Simulation summary

At the r2SCAN on HSE06 geometries level, a defect pair of Y on the Hf site and Y on the Hf site (Y<sub>Hf</sub>–Y<sub>Hf</sub>) in monoclinic HfO<sub>2</sub> (charge -1, spin 1/2, about C1 symmetry, nucleus: O with 2 Hf at 2.00 to 2.09 Å and 1 Y at 2.17 Å, 2.82 Å from the atom with the most spin) (remark: a lower, rearranged state exists) shows an e²qQ/h for ¹⁷O of 1.54 MHz and a spin-up minus spin-down electron count in the atom's Voronoi cell of 0.041 electrons.

According to HSE06, Ti on La's site in hexagonal La2O3 [P-3m1] (charge 0, spin 1/2, about Cs symmetry, nucleus: O with 1 Ti at 1.98 Å and 3 La at 2.36 to 2.37 Å, 1.98 Å from the atom with the most spin) (remark: the sign means little, as η is near 1) has an e²qQ/h for ¹⁷O of -1.55 MHz and an EFG asymmetry parameter η of 0.95.

According to PBEsol on HSE06 geometries, La on Al's site next to interstitial Cu in α-Al2O3 [R-3c] (charge +3, spin 1, about C1 symmetry, nucleus: O with 1 Cu at 1.92 Å and 4 Al at 1.93 to 2.14 Å, 1.92 Å from the atom with the most spin) (remark: the sign means little, as η is near 1) has an e²qQ/h for ¹⁷O of -3.29 MHz.